Calculated properties

N₂H₄* → NH₂NH* + H* on Mo(110) precovered with 2.9 (CH₃)₃CN/nm², lateral cell area: 1.75 nm² by harmonic transition-state theory on r²SCAN+rVV10//rev-vdW-DF2 (remark: the same calculation in rev-vdW-DF2 missed its lab check on clean surfaces' barriers; any barrier to entering the layer is left out) -> log10 of the reactive sticking coefficient at 300 °C, neglecting site blocking by the layer 0.0
the reaction Ru(MeCp)2* → Ru(MeCp)* + (MeCp)* on Ru(0001) precovered with 7.5 CO per nm², 1.59 nm² cell by harmonic transition-state theory on optB88-vdW//rev-vdW-DF2 (remark: the same calculation in rev-vdW-DF2 missed its lab check on clean surfaces' barriers; any barrier to entering the layer is left out; may be too fast, as any rise to the separated fragments isn't counted) -> log10 of the reactive sticking coefficient at 300 °C, neglecting site blocking by the layer -3.4
reaction Rh(C2H4)2(acac)* → Rh(C2H4)2* + acac* on Rh(111) precovered with 10.2 O per nm², 1.57 nm² cell, acac: acetylacetonate by harmonic transition-state theory on r²SCAN+rVV10//rev-vdW-DF2 (remark: the same calculation in rev-vdW-DF2 missed its lab check on clean surfaces' barriers; the energy of spin polarization is rev-vdW-DF2's; the slab's lower magnetic state isn't used; may be too fast, as any rise to the separated fragments isn't counted) -> log10 of the reactive sticking coefficient at 300 °C, neglecting site blocking by the layer -6.0